Formula & Symmetry & System & Method & Specific surface energy [J m⁻²] \\
\hline
TiSc$_{3}$O$_{6}$ & #148 & (21-34) surface plane & DFT-r2SCAN & 1.36 \\
Li3PaSe4 & P2/c & (021) surface & DFT-r2SCAN & 0.41 \\